First-principles data

formula & symmetry & system & theory & remark & electron band mass [m0] \\
\hline
GaInSSe & R3m & -1.6% biaxial strain in the (0001) plane & rVV10 & - & 0.10 \\
Ag3Al2InSe6 & I-4 & at 6 GPa & DFT-r2SCAN & - & 0.16 \\
NpI3 & P63/m & - & DFT-HSE06 & - & 0.79 \\
Au2I4KTl & I222 & -3.6% biaxial strain in the (010) plane & LAK & doubtful & 0.68 \\